Computed values

1. loss of one Br atom from adsorbed Hf(NH)Br2 to the Hf/N-terminated HfN(100) surface, leaving Hf(NH)Br* and Br*: rev-vdW-DF2 (remark: this method puts whole depositions too far uphill; the program warned about an electronic state) reaction energy for separately adsorbed reactants and products 0.00 eV
2. reaction Si2H6* + F* → SiH3SiH2* + HF* on the Mo(111) surface: optB88-vdW//rev-vdW-DF2 (remark: not checked against measurements) reaction energy for separately adsorbed reactants and products 0.15 eV
3. SiHCH3* → CH3* + SiH* on Si-terminated C54-TiSi2(111): rev-vdW-DF2 (remark: not checked against measurements) reaction energy for separately adsorbed reactants and products 0.29 eV
4. amorphous Ta2O5 surface with an OH density of 4.7 nm⁻², reaction O-H* + HfCl4 → O-HfCl3* + HCl at a full inhibitor layer of acetic acid (bound by AcOH + OH* → C2H3O2* + H2O; 3.9 per nm²), less one molecule per cell,, 1.27 nm² of surface per supercell: r2SCAN+rVV10 (remark: not checked against measurements; one patch of a glass that a learned potential made; other bonds change too; the slab has a lower form) reaction energy to the adsorbed products, relative to the separated reactants -1.82 eV, ΔE, separated reactants → separated products -1.36 eV
5. amorphous TiO2 surface with an OH density of 4.1 nm⁻², reaction C4H12NOSi* + H* → C4H13NOSi at a full inhibitor layer of bis(dimethylamino)dimethylsilane (bound by SiMe2(NMe2)2 + H* → SiC4H12N* + C2H7N; 2.0 per nm²), 1.46 nm² of surface per supercell: r2SCAN+rVV10 (remark: this method missed its lab check on layers' densities and losses; one patch of a glass that a learned potential made) ΔE_rxn to the adsorbed products 0.08 eV, ΔEr (gaseous product desorbed) 1.57 eV, E_des of the gaseous product 1.49 eV
6. loss of one H atom from adsorbed CHCCHCC to the Al/Co-terminated CoAl(110) surface, leaving CCCHCC* and H*: rev-vdW-DF2 (remark: not checked against measurements) reaction energy for separately adsorbed reactants and products 0.23 eV
7. Ta(NH)Cl5* → Ta(HCl)NCl4* on the N-terminated ε-TaN(10-11) surface: RPBE//rev-vdW-DF2 (remark: this method puts whole depositions too far uphill) reaction energy for separately adsorbed reactants and products 0.64 eV
8. the reaction Al(CH3)2Br* → Al(CH3)Br* + CH3* on Al-terminated Al3Ta(110): optB88-vdW//rev-vdW-DF2 (remark: this method puts whole depositions too far uphill) reaction energy for separately adsorbed reactants and products 0.22 eV
9. SiI2* dissociation to SiI* + I* over the Ru/Si-terminated CsCl-type RuSi(110) slab: optB88-vdW//rev-vdW-DF2 (remark: not checked against measurements) reaction energy for separately adsorbed reactants and products -0.31 eV
10. splitting of chemisorbed CH3CH(CH2)CH3 into adsorbed CH3C(CH2)CH3 and a hydrogen adatom on Al-terminated Al3Ti(110): RPBE//rev-vdW-DF2 (remark: not checked against measurements) reaction energy for separately adsorbed reactants and products 0.50 eV
11. otherwise clean Si(001)-(2×1) surface, reaction In(CH3)2* → InCH3* + CH3* (decomposition of an adsorbed fragment; the group's CH3 moves to a surface Si atom that is three or more bonds from its site, and its In atom bonds to a surface Si atom that is two bonds from its site) at the two atoms of one dimer (Si-In(CH3)2 and Si-CH3), slab model with a 2.36 nm² lateral cell: rev-vdW-DF2//r2SCAN+rVV10 (remark: not checked against measurements; the surface rearranged as it relaxed) reaction energy into the product at the optimal site identified -1.66 eV
12. H-covered GaN(0001), with one In atom in the nearest like top site that isn't bonded to the site, reaction H* + H* → H2(g) (recombinative desorption) at two neighbouring top atoms (Ga-H and Ga-H), 3/4 ML H, 1.05 nm² supercell: HSE06-D3(BJ)//r2SCAN+rVV10 (remark: not checked against measurements; a state may be no true minimum) reaction energy with products still adsorbed 2.34 eV, desorption energy of the gas-phase product 0.22 eV
13. the reaction Al(CH3)Cl2* → AlCl2* + CH3* on Rh(111): optB88-vdW//rev-vdW-DF2 (remark: this method puts whole depositions too far uphill) reaction energy for separately adsorbed reactants and products -0.01 eV
14. COH(ads) → OH(ads) + C(ads) on Cu(111): rev-vdW-DF2 (remark: not checked against measurements) reaction energy for separately adsorbed reactants and products 0.98 eV
15. a-C:H with 36 at.% H (modeled as C96H54), reaction C=C + H2O → C(OH)-CH of one molecule with one C=C bond, at one 1.34 Å bond picked as typical, with the attacked C bonded to 1 H and 2 C, and the double bond's other C to 3 C at angles of 117° and 126° to the bond: r2SCAN on r2SCAN+rVV10 geometries (remark: the same calculation in r2SCAN+rVV10 missed its lab check on reaction energies; the glass is a bond-switching model) overall reaction energy from the free gas molecule and guest-free glass to the product (negative if downhill) 1.07 eV
16. clean Si(001)-(2×1) with one P atom in the nearest equivalent top-layer site not bonded to the reaction site, reaction AsH3(g) → AsH2* + H* (dissociative adsorption) at the two atoms of one dimer (bare Si and bare Si), slab model with a 2.36 nm² lateral cell: RPBE//r2SCAN+rVV10 (remark: not checked against measurements) ΔE_rxn from the separated reactants to the product -1.94 eV
17. reaction TiCl4* + SiH3* → TiCl3* + SiH3Cl* on Si-terminated TiSi(210) (axes b < c < a): optB88-vdW//rev-vdW-DF2 (remark: this method puts whole depositions too far uphill) reaction energy for separately adsorbed reactants and products 0.11 eV
18. the reaction B2* → 2 B* on Si-terminated CoSi2(111): r2SCAN+rVV10//rev-vdW-DF2 (remark: not checked against measurements) reaction energy for separately adsorbed reactants and products 0.93 eV
19. surface reaction AlH2Cl* → AlHCl* + H* on the Al-terminated γ-TiAl(110) surface: optB88-vdW//rev-vdW-DF2 (remark: this method puts whole depositions too far uphill; a bond is so stretched that an adsorbate may be little more than its pieces) reaction energy for separately adsorbed reactants and products -0.25 eV
20. amorphous SiO2 with 4.1 OH per nm², reaction MoCl5 → MoCl4* + Cl*, 1.45 nm² cell: optB88-vdW//r2SCAN+rVV10 (remark: not checked against measurements; one patch of a glass that a learned potential made; the slab has a lower form) reaction energy to the adsorbed products, relative to the separated reactants -1.12 eV
21. amorphous Al2O3 with 7.2 OH per nm², reaction PH2(tBu) → C4H10P* + H* (by P-H scission, with the H going to the surface's O; PH2(tBu) = (tert-butyl)phosphine), 1.11 nm² cell: optB88-vdW//r2SCAN+rVV10 (remark: not checked against measurements; one patch of a glass that a learned potential made; the slab has a lower form) reaction energy to the adsorbed products, relative to the separated reactants 0.10 eV
22. organosilicate glass (SiCOH) with two methyl groups to three Si (modelled as Si27C18O45H54), reaction Si-CH3 + HBr → Si-Br + CH4 of one molecule with one Si-CH3 bond, lowest found in a search over such bonds: rev-vdW-DF2 on r2SCAN+rVV10 geometries (remark: the same calculation in r2SCAN+rVV10 missed its lab check on reaction energies; the glass is a bond-switching model) reaction energy (relative to the gas-phase molecule and pristine glass, by-product in the gas phase, negative if exothermic) -1.04 eV
23. the reaction SiH2N(C(CH3)(NCH3))(CH3)* → SiHN(C(CH3)(NCH3))(CH3)* + H* on Ni(111): rev-vdW-DF2 (remark: not checked against measurements) reaction energy for separately adsorbed reactants and products -0.26 eV
24. H loss from cyclo[C(CH3)N(CH3)SiHN(CH3)]* to the surface, giving cyclo[C(CH3)N(CH3)SiN(CH3)]* + H*, on Ir(111): r2SCAN+rVV10//rev-vdW-DF2 (remark: not checked against measurements) reaction energy for separately adsorbed reactants and products 0.23 eV